Calculated properties

amorphous SiO2 with 4.1 OH per nm², etch step (*O)SiCl3 + HF(g) → *OH + SiCl3F(g) (HF breaking the last Si-O back bond; once the site has reacted with 2 HCl), at the Si that starts bonded to O at 1.61, Cl at 2.01, Cl at 2.03 and Cl at 2.04 Å, whose 1.61 Å bond breaks, 1.45 nm² cell by HSE06-D3(BJ)//r2SCAN+rVV10 (remark: not checked against measurements; one patch of a glass that a learned potential made; one site of one small amorphous model; the surface is metastable, as it has a lower form) -> energy of adsorption before reaction (negative = favourable) -0.61 eV, relative energy of the separated products (separated reactants = 0) 0.01 eV, ΔE<sub>rxn</sub> (separated reactants → separated products, best site found) -0.14 eV, energy of the adsorbed products relative to the separated reactants -0.32 eV